Simulation summary

r2SCAN+SOC run on rhombohedral Al3Ga2N3P2 in R3m, no. 160, Si atom occupying a P lattice site (next to 1 Al and 3 Ga), 1 in 8 finished: electronic density of states near the Fermi level (within about 0.4 eV) = 0.090 states/eV per atom
WC run on tetragonal Cu3Au4 in I4/mmm, no. 139, (1 0 0)-oriented surface, 5.8 Å film (remark: doubtful: it includes the strain energy of another functional's geometry) finished: specific surface energy = 1.59 J m⁻²
vdW-DF3-opt2 run on Y3NiZn2Al3 in P-62m finished: electronic density of states near the Fermi level (within about 0.2 eV) = 0.689 states/eV per atom
rMS-RPBEl run on LaCo2SiP in I4mm finished: electronic density of states near the Fermi level (within about 0.4 eV) = 0.590 states/eV per atom, spin polarisation in the vicinity of the Fermi level = 22.95 %, largest on-site spin moment = 0.672 Bohr magnetons
HSE06 hybrid DFT run on orthorhombic Mn2YPN in Cmcm, no. 63 finished: electronic density of states near the Fermi level (within about 0.4 eV) = 0.334 states/eV per atom, spin polarisation in the vicinity of the Fermi level = 5.23 %, largest on-site spin moment = 2.536 Bohr magnetons
GGA-PBEsol run on monoclinic Sc4BBrCl4 in C2/m, no. 12, (0 1 0)-oriented surface, 3.6 Å film finished: specific surface energy = 0.81 J m⁻²
r2SCAN meta-GGA run on CaSb in P-62m, Cd substituting for Sb (site 2 of 2), 1 in 18 (remark: doubtful) finished: substitution energy = 1.13 eV
DFT-LDA run on rhombohedral BiFeO3 in R3c, Mn substituting for Fe, 1 in 6 finished: total spin magnetic moment of the cell = 1 Bohr magnetons, largest on-site spin moment = 3.872 Bohr magnetons